VTiGe₂Si₂ in #22, (110) face, 6.3 Å thick; r2SCAN (remark: doubtful: it includes the strain energy of another functional's geometry); surface energy γ 1.58 J/m^2
Zn₄S₃O in #215; PBE; calculated bandgap 1.06 eV